Simulation summary

Task: estimate the r²SCAN+U+rVV10 result for CsNiCl3 (cesium nickel trichloride) in P63/mmc.
Answer: enthalpy of formation -1.61 eV per atom